DFT results

PBEsol+D3(BJ) predicts that the (11-20) surface of Cd2KCsSb2 (P-3m1, No. 164) (7.2 Å film) has a VBM depth below vacuum of 3.63 eV.
EV93 gives the (100) surface of SnPb4SSe4 (I4/m, No. 87) (14.3 Å film) a VBM depth below vacuum of 3.93 eV.
r²SCAN gives the (100) surface of In3Al2AsSb4 (I-4m2) (8.9 Å film) a VBM depth below vacuum of 4.79 eV.
LDA gives a sheet of HgPH3 (P21/m) (2 layers) a VBM depth below vacuum of 5.10 eV.
r²SCAN predicts that the (100) surface of Ba4PI5 (C2/m, No. 12) (10.1 Å film) has a VBM depth below vacuum of 4.80 eV.
TASK predicts that the (010) surface of Pb3SSe2 (P21/m) (8.5 Å film) has a VBM depth below vacuum of 4.70 eV.
HSE12s predicts that the (110) surface of InLiK2As2 (Cmce, No. 64) (9.9 Å film) has a VBM depth below vacuum of 3.77 eV.
LDA predicts that the (11-20) surface of ordered GaP0.5Sb0.5 (P3m1, No. 156) (8.1 Å film) has a VBM depth below vacuum of 5.10 eV.